Simulation summary

Within r2SCAN, an O atom (bonded to 2 Ga and 1 Zn; 2.84 Å from the defect) at interstitial H (charge -1; as a hydroxyl; nearest metals Zn at 2.2 Å, Zn at 2.4 Å, Ga at 2.5 Å, Ga at 3.0 Å and Ga at 3.0 Å) in amorphous oxide of Ga and Zn in the atomic ratio 1:1 (remark: such values missed their lab check; a learned potential made the glass; metals trap two of the electrons; includes a lasting rearrangement of the glass) is found to have a quadrupole coupling C_Q of ¹⁷O of 5.66 MHz and a field-gradient asymmetry η of 0.42. Within r²SCAN+rVV10, the reaction Si-H* + Mn(EtCp)2 → Si-Mn(EtCp)* + EtCpH (ligand exchange on a hydrogen-ended surface) on H-terminated Si(100)-(2×1) with one H per dimer atom (surface supercell of 1.18 nm²) (remark: not checked against measurements; a higher saddle may lie on the way; a spin crossing wasn't calculated; its electronic state is in doubt; the path was followed in a higher electronic state; the saddle covers only a later part of the step) is found to have an activation barrier (from the adsorbed state) of 1.26 eV and an overall barrier (largest rise from any state to a later one, desorption included) of 1.26 eV. Within ωB97M-V/C-PCM//B3LYP-D4, Zn-O bond cleavage in Zn(OH)(H<sub>2</sub>O)<sub>2</sub>-OIn(OH)<sub>2</sub>(H<sub>2</sub>O) (a cluster model for In, Ga, Zn or Sn oxides such as IGZO or ITO) by aqueous HCl (route starting with metal binding of the new group, in 1 M pre-associated etchant with 3 extra explicit solvent waters) (remark: this method missed its lab check; the metal has fewer neighbors than in many solids, so may react far more easily than its film; the metal may hold too few waters; ωB97M-V's barriers on metals are below measured ones; forms with a further bridge, which can be much lower, were left out) is found to have a Gibbs energy barrier at 25 °C (largest rise from the reactants or any minimum reached first) of 40.1 kJ/mol and a log10 of the Eyring rate per bond in s⁻¹ (25 °C, 1 mol/L of preassociated etchant) of 5.8. Within r²SCAN+rVV10, CaTiO<sub>3</sub> in the perovskite structure with 2 Na and 2 Ta substituting for Ca and Ti, respectively, per 8 f.u. (single stress-free SQS cell, P1) (remark: not checked against measurements) is found to have a mean bond length of Na of 2.518 Å, a shortest bond of Na of 2.315 Å, an effective coordination number of Na of 7.3, a largest displacement of Na from its ideal site of 0.12 Å, a mean bond length of Ca of 2.462 Å and a shortest bond of Ca of 2.300 Å. Within HSE06 on r²SCAN geometries, an O atom (bonded to 1 In and 2 Ga; 3.16 Å from the defect) at interstitial H (charge -1; as H on metal; nearest metals In at 1.9 Å, Ga at 1.9 Å, Zn at 2.0 Å, Ga at 3.1 Å and Ga at 3.3 Å) in amorphous In-Ga-Zn-O (In:Ga:Zn = 1:3:2) (remark: such values missed their lab check; a learned potential made the glass; usually not the lowest form at this charge) is found to have a quadrupole coupling C_Q of ¹⁷O of 5.92 MHz. an adatom of Ge on free-standing monolayer 2H-MoSe2 was studied in r²SCAN+rVV10 + SOC (remark: such values missed their lab check), where its transition level above valence band (+2/+1) equals -0.06 eV, its transition level below conduction band (+2/+1) equals 1.53 eV, its transition level relative to the vacuum level (+2/+1) equals -5.54 eV, its transition level above valence band (+1/0) equals 0.54 eV, its transition level below conduction band (+1/0) equals 0.92 eV and its transition level relative to the vacuum level (+1/0) equals -4.94 eV. Within r²SCAN+rVV10, a neutral Bi atom on Si's site in hydrogen-terminated Si(001)-2×1 surface, in-plane strain +1.5% (positive = tensile) (surface supercell of 2.44 nm²) (remark: this method missed its lab check) is found to have a segregation energy from the ninth atomic layer to the top atomic layer (negative if favourable) of 0.26 eV, a segregation energy from the ninth atomic layer to the second atomic layer (negative if favourable) of -0.29 eV, a segregation energy from the ninth atomic layer to the third atomic layer (between the dimer rows) (negative if favourable) of -0.24 eV, a segregation energy from the ninth atomic layer to the third atomic layer (under a dimer row) (negative if favourable) of 0.10 eV, a segregation energy from the ninth atomic layer to the fourth atomic layer (between the dimer rows) (negative if favourable) of -0.18 eV and a segregation energy from the ninth atomic layer to the fourth atomic layer (under a dimer row) (negative if favourable) of 0.22 eV. Within one-shot HSE06 on r²SCAN+rVV10 orbitals and geometries, a Pbcn TiO<sub>2</sub> (100) slab model (α-PbO<sub>2</sub> prototype, 6 cation layers, no substrate) (orientation given for a 4.5 × 5.5 × 4.9 Å bulk cell, each surface carrying 1 adsorbed HF per 27 Å²) (remark: not checked against measurements; sensitive to the arrangement of H) is found to have a change in ionisation energy from the bare film (from the bulk band edge, mean of both faces) of 0.15 eV. Rh in solid solution in TiSi<sub>2</sub> (No. 63) (chemical-potential range limited by precipitation of the pure elements or by vacancies forming spontaneously, without other compounds as competing phases) was studied in RPBE on r²SCAN geometries (remark: not checked against measurements), where its equilibrium activation energy of diffusion as an interstitial, from its most stable site (Ti-rich) equals 4.75 eV and its equilibrium activation energy of diffusion as an interstitial, from its most stable site (Si-rich) equals 4.07 eV. Within r2SCAN, an O atom (bonded to 1 Ga and 2 Zn; 2.65 Å from the defect) at an O vacancy holding two H (charge 0; as two H on metals; the missing O was bonded to 2 In and 2 Zn; nearest metals In at 2.0 Å, Zn at 2.1 Å, Zn at 2.2 Å, In at 2.9 Å and Ga at 3.1 Å) in amorphous In-Ga-Zn-O (In:Ga:Zn = 1:1:4) (remark: not checked against measurements; a learned potential made the glass; with the core hole its sign may differ) is found to have an initial-state O 1s binding-energy shift (relative to its element's mean in the defect-free film) of -0.11 eV and an initial-state O 1s binding-energy shift (relative to the same atom without the defect) of 0.12 eV. Within r²SCAN+rVV10, a surface O atom (bonded to H and Ta, and to Al of the adsorbate; 2.3 Å below the adsorbate-free surface's top heavy atom) beside the adsorbed product of the step O-H* + O-AlMe2* → (O)2AlMe* + CH4 (earlier: AlMe3 monomer binds at O-H and loses Me as CH4) on amorphous Ta2O5 with 4.7 OH per nm² (coverage 0.79 per nm²) (remark: one small patch, and a learned potential made the glass; the surface is metastable, as it has a lower form; the product may have lower forms) is found to have a bond length O-H of 0.96 Å, a bond length O-Ta of 2.21 Å and a bond length O-Al (to the adsorbate) of 1.82 Å. Within HSE06 on r²SCAN geometries, an H atom (neighbours Zn at 1.68 Å (which has 3 O), In at 1.91 Å (5 O); nearest O at 2.59 and 2.82 Å) at an O vacancy holding one H (charge -1; as H on metal; the missing O was bonded to 2 In and 2 Zn; nearest metals Zn at 1.9 Å, In at 2.1 Å, Zn at 2.7 Å, In at 3.0 Å and Ga at 3.2 Å) in amorphous In-Ga-Zn-O (In:Ga:Zn = 1:1:2) (remark: such values missed their lab check, which had only other elements; a learned potential made the glass; metals trap two of the electrons, and in HSE06 such forms are almost never as stable as charge +1) is found to have a quadrupole coupling C_Q of ²H of 0.059 MHz and a field-gradient asymmetry η of 0.42. Within r2SCAN, a Nb substitutional on Ti (Nb<sub>Ti</sub>) in tetragonal SrTiO<sub>3</sub> (charge state +1) is found to have a Bader charge of O (mean over 6 atoms 2.0 Å from the defect's centre) of -1.31 e, a Bader charge of Sr (mean over 8 atoms 3.4 Å from the defect's centre) of 1.63 e, a Bader charge of Ti (one atom 3.9 Å from the defect's centre) of 2.30 e and a Bader charge of O (mean over 2 atoms 4.3 Å from the defect's centre) of -1.30 e. Within HSE06, Bi on Ga's site in beta-Ga2O3 (C2/m) (charge +1, spin 1/2, on the Ga site with 6 O at a mean 2.00 Å, about Cs symmetry, nucleus: Ga with 6 O at 1.93 to 2.09 Å, 5.52 Å from the atom with the most spin, mean of 2 alike) (remark: the isotropic part lacks core polarization) is found to have an isotropic ⁶⁹Ga hyperfine coupling a of 13.6 MHz and an axial ⁶⁹Ga hyperfine coupling b (A∥ = a + 2b) of 0.17 MHz. Within r2SCAN, an In atom (bonded to 6 O; 3.53 Å from the defect) at an O vacancy (charge 0; the missing O was bonded to 2 In and 1 Ga; nearest metals Ga at 1.6 Å, In at 1.8 Å, In at 2.5 Å, In at 3.3 Å and In at 3.5 Å) in amorphous In-Ga-Zn-O (In:Ga:Zn = 4:1:1) (remark: such values missed their lab check, which had only other elements; a learned potential made the glass) is found to have a quadrupole coupling C_Q of ¹¹⁵In of 61 MHz and a field-gradient asymmetry η of 0.32. Within RPBE//rev-vdW-DF2, the reaction AlH3(N(CH3)3)* → AlH2(N(CH3)3)* + H* on Al-terminated Al3Ti(110) precovered with 7.1 Br per nm² (A = 1.4 nm²) (remark: the layer has a lower arrangement that the search missed; the surface itself rearranges; the layer rearranges into a higher form than its reference, and a lower one may exist; the search may have missed a lower arrangement of the layer; may include a further rebuilding of the surface; it binds differently on the clean surface) is found to have an energy of the transition state less that on the clean surface, both relative to the gas of 1.19 eV. Within r²SCAN ΔSCF on r²SCAN+rVV10 geometries, a surface N atom (bonded to 5 Ti, and to Si of the adsorbate; 0.1 Å above the adsorbate-free surface's top heavy atom) beside intact adsorbed SiF2 on clean TiN(100) slab (coverage 0.86 × 10¹⁴ cm⁻²) (remark: its lab check passed, but had no case like this) is found to have a core-level N 1s binding energy (from the Fermi level, calibrated to one measured line) of 397.29 eV, a core-level N 1s binding-energy shift (relative to the substrate's own line) of 0.07 eV, an initial-state part of the N 1s shift (relative to the substrate's own line) of -0.15 eV and a final-state (screening) part of the N 1s shift (relative to the substrate's own line) of 0.22 eV. The band of the skeletal bend at C bonded to O and Ru (mixed with the skeletal bend at C bonded to three C and Ru; skeletal bend at Ru bonded to six C and O; the 3rd highest in wavenumber of 3 such; one mode per cell) at the reacting site after the step Ru(dmbd)(CO)3 → Ru(dmbd)(CO)2* + CO (dmbd = 2,3-dimethylbutadiene) on hydroxylated α-Al2O3(0001), with 15.3 bridging OH per nm² (1.4 nm² cell) was studied in r²SCAN+rVV10 (remark: the product may have lower forms; less sure, as it couples to atoms that were held), where its share of the named motion in the band equals 22 %. Within B3LYP-D4/C-PCM, the intermediate minimum along the reaction coordinate for Al–Sb scission by HCl in the water-solvated AlSb model cluster AlCl2(H2O)-SbH2 (3 further explicit waters, etchant at 1 mol/L, its parts already together, direct path with no adduct; at this point: with the bond whole and no new group other than water on the metal) is found to have a Al-Sb distance (bond to the leaving group) of 3.146 Å. Within r2SCAN, a Ga atom (with a share of the trapped electrons; neighbours O at 1.92, 1.92, 1.93 and 2.33 Å; nearest metal Ga at 2.41 Å; 1.76 Å from the defect) at an O vacancy (charge 0; the missing O was bonded to 3 Ga and 1 Zn; nearest metals Ga at 1.4 Å, Ga at 1.8 Å, Zn at 2.6 Å, Ga at 2.8 Å and Ga at 3.5 Å) in amorphous Ga-Zn oxide (Ga:Zn = 5:1) (remark: such values missed their lab check; a learned potential made the glass; includes a lasting rearrangement of the glass) is found to have a quadrupole coupling C_Q of ⁷¹Ga of -19.1 MHz and a field-gradient asymmetry η of 0.56. A Zr atom (in C9H17N2Zr; bonded to 2 N and 5 C, and to 3 O of the surface) of the adsorbed product of the step O-H* + ZrCp(NMe2)3 → O-Zr(C5H5)(NMe2)2* + HNMe2 on hydroxylated (001) face of monoclinic-phase ZrO<sub>2</sub> bearing 7.5 bridging OH groups per square nanometer (coverage 0.93 × 10¹⁴ cm⁻²) was studied in r²SCAN on r²SCAN+rVV10 geometries (remark: the product may have lower forms), where its Bader charge of Zr (ground state) equals 2.42 e, its Bader charge of Zr (with the core hole, counting its charge) equals 2.32 e and its adsorbate's gain of Bader electrons with the core hole (which overstates the charge transfer) equals 0.31. Within DD-PBE0 on HSE06 geometries, a Hg substitutional on Si (Hg<sub>Si</sub>) in beta-Si<sub>3</sub>N<sub>4</sub> (No. 176) (charge -3, spin 1/2, about Cs symmetry, nucleus: N with 2 Si at 1.65 Å and 1 Hg at 2.21 Å, 2.21 Å from the atom with the most spin) (remark: this charge is never the stable one) is found to have an isotropic ¹⁴N hyperfine coupling a of 20.1 MHz, an axial ¹⁴N hyperfine coupling b (A∥ = a + 2b) of 7.78 MHz, a quadrupole coupling eQVzz/h of ¹⁴N of -1.42 MHz and a net spin on the atom (in its Voronoi cell) of 0.143 electrons. the gas-phase reaction Ti(NMe2)(OMe)3 → Ti(OMe)3 + NMe2 was studied in a collision-limit estimate on PBE0-D3(BJ) (remark: not checked against measurements), where its log10 of an upper bound on the high-pressure rate constant in s⁻¹ (200 °C) equals -10.7, its log10 of an upper bound on the high-pressure rate constant in s⁻¹ (300 °C) equals -5.4 and its log10 of an upper bound on the high-pressure rate constant in s⁻¹ (400 °C) equals -1.6. the gas-phase protolysis Rh(EtCp)(chd) + PH3 → Rh(PH2)(chd) + EtCpH (EtCpH: 1-ethylcyclopentadiene, chd: 1,3-cyclohexadiene) was studied in PW6B95-D3(BJ)//ωB97X-D3(BJ) (remark: the same calculation in ωB97M-V missed its lab check on transition metals' reaction enthalpies), where its reaction enthalpy at 298 K equals 171.8 kJ/mol. Within PW6B95-D3(BJ)//ωB97X-D3(BJ), the gas-phase abstraction pathway from CoH(PF<sub>3</sub>)<sub>4</sub> + H to Co(PF<sub>3</sub>)<sub>4</sub> + H<sub>2</sub> (remark: the same calculation in ωB97M-V missed its lab check on transition metals' reaction enthalpies) is found to have a reaction enthalpy at 298 K of -159.3 kJ/mol. Within PBEsol, Fe_2 on tetragonal W<sub>2</sub>N (β-Mo<sub>2</sub>N type), clean (001) surface (lowest-energy configuration found, surface reaction allowed) (remark: the same calculation in r2SCAN+rVV10 missed its lab check; it reacts with the surface, and a lower structure may well be missing; its magnetic state differs between methods; the surface is metastable, as it has a lower form) is found to have a binding energy per atom against isolated adatoms (positive if bound) of -0.08 eV, an energy per atom relative to the bulk metal of 0.03 eV and a binding energy per atom against free atoms (positive if bound) of 5.62 eV. Within harmonic transition-state theory on r²SCAN+rVV10//rev-vdW-DF2, the reaction MoF5* → MoF4* + F* on Si-terminated Mo3Si(110) precovered with 3.0 N(CH3)2 per nm² (1.35 nm² cell) (remark: the same calculation in rev-vdW-DF2 missed its lab check on clean surfaces' barriers; the layer rearranges into a higher form than its reference, and a lower one may exist; may be too fast, as any rise to the separated fragments isn't counted) is found to have a log10 of the forward rate constant in s⁻¹ (200 °C) of 8.0, a log10 of the forward rate constant in s⁻¹ (300 °C) of 8.9, a log10 of the forward rate constant in s⁻¹ (400 °C) of 9.5 and a log10 of the reaction probability per collision from the gas (300 °C, if the layer doesn't block it) of 0.0. GaSb (F-43m) with Cd on 3.12% of the Ga sites (5.5×10²⁰ cm⁻³) (periodic array of neutral dopants, at the undoped r2SCAN+rVV10 lattice, no spin-orbit coupling) was studied in LAK on r²SCAN geometries (remark: not checked against measurements), where its number of free holes per dopant equals 1. Within DD-PBE0 on HSE06 geometries, Mn on Ga's site next to interstitial N in wurtzite GaN (P63mc) (charge -1, spin 2, about Cs symmetry, nucleus: Ga with 4 N at 1.92 to 1.96 Å, 3.07 Å from the atom with the most spin, mean of 2 alike) (remark: the isotropic part lacks core polarization) is found to have an isotropic ⁶⁹Ga hyperfine coupling a of 8.48 MHz and an axial ⁶⁹Ga hyperfine coupling b (A∥ = a + 2b) of 0.78 MHz. Within optB86b-vdW on r²SCAN geometries, Pd migration by the vacancy mechanism in MoP (P-6m2) (on Mo's site, paired with a vacancy of Mo, rich limits set by the pure elements or spontaneous vacancies, ignoring other compounds) (remark: the same calculation in r2SCAN missed its lab check; a structure wasn't relaxed in its final electronic state; an upper bound; diffusion in real samples may be far faster) is found to have an activation energy of diffusion with equilibrium vacancies (Mo-rich) of 5.94 eV and an activation energy of diffusion with equilibrium vacancies (P-rich) of 4.57 eV. Within r²SCAN ΔSCF on r²SCAN+rVV10 geometries, a surface Hf atom (bonded to 5 O, and to O of the adsorbate; 0.8 Å below the adsorbate-free surface's top heavy atom) beside intact adsorbed H2O on bare m-HfO<sub>2</sub>(001) surface (coverage 0.95 × 10¹⁴ cm⁻²) (remark: its lab check passed, but had no case like this; the surface is metastable, as it has a lower form; at best metastable, as a reacted form is lower; less sure for a transition metal in a compound) is found to have a core-level Hf 4f7/2 binding-energy shift (relative to the substrate's own line) of 0.14 eV, an initial-state part of the Hf 4f7/2 shift (relative to the substrate's own line) of -0.06 eV and a final-state (screening) part of the Hf 4f7/2 shift (relative to the substrate's own line) of 0.20 eV. An H atom (neighbours Ga at 1.61 Å (which has 2 O), Zn at 1.69 Å (3 O); nearest O at 2.41 and 2.44 Å) at an O vacancy with one H 2.2 Å away (charge -1; as H on metal; the missing O was bonded to 2 Ga and 1 Zn; the metals nearest to the vacant site are Ga at 1.2 Å, Zn at 1.9 Å, Ga at 2.4 Å, Ga at 2.7 Å and Zn at 3.1 Å) in amorphous Ga-Zn oxide (Ga:Zn = 2:1) was studied in HSE06 on r²SCAN geometries (remark: such values missed their lab check, which had only other elements; a learned potential made the glass; metals trap two of the electrons), where its quadrupole coupling C_Q of ²H equals 0.093 MHz and its field-gradient asymmetry η equals 0.31.